Simulation summary

r2SCAN gives Se at an interstitial site in half-Heusler NiZnSb a total magnetic moment of the cell with one extra Se atom relative to the pristine cell of 0.00 μB. r2SCAN predicts that a (0001)-oriented surface of α2-Ti$_3$Ga has a hydrogen adsorption energy calculated with the r²SCAN functional of -1.43 eV, a sulfur adsorption energy calculated with the r²SCAN functional of -3.57 eV and a r²SCAN adsorption energy difference ΔE_H* − ΔE_S* of 2.14 eV. HSE06 predicts that PdSi$_7$O$_{16}$ [No. 5] has a calculated energy band gap of 1.74 eV. r2SCAN predicts that Hf5Si4 [P41212] has a shear modulus of 95 GPa and an E-modulus of 237 GPa.